Simulation summary

InAlS2Se (space group #36); r²SCAN+D3(BJ); ΔEf: -0.99 eV atom⁻¹
Y8GaSe4S3 (space group #166); hybrid DFT (HSE06); ΔEf: -1.95 eV atom⁻¹